First-principles data

Q: What does PBEsol give for the band of the O-H stretch of weakly hydrogen-bonded OH bonded to Si (one mode per cell) at the reacting site after the step O-H* + Hf(MeCp)2Me(OMe) → O-Hf(MeCp)2Me* + MeOH on SiO2(101) (α-cristobalite, 4.9 single silanols/nm²) (1.6 nm² cell) (remark: not checked against measurements; the product may have lower forms)?
A: The absolute IR intensity A per cell (E-field perpendicular to the surface) is 7.0 km/mol.